Simulation summary

According to r²SCAN+rVV10, P42/mnm RuO2(110) on Fm-3m Li3Sb(110) has a minimum interfacial distance of 1.78 Å and an interfacial dipole shift of 1.03 eV. At the r²SCAN with hybrid band edges level, a GaN channel with a Hf0.9La0.1O1.95 dielectric (remark: a learned potential made the glass; this method failed a lab check: barrier for electrons) shows an electron injection barrier of 1.758 eV. At the a dielectric-dependent hybrid with spin–orbit coupling level, BaSnO3/BaTiO3, pseudomorphic on PbSnO3(001) shows a valence band offset ΔE_v (positive if lower in BaTiO3) of -0.900 eV, a calculated band gap E_g of BaSnO3 of 3.334 eV and a calculated band gap E_g of BaTiO3 of 3.064 eV. According to r²SCAN, the Y2Au–GaAs(110) interface has an interface energy of -1.25 J/m^2.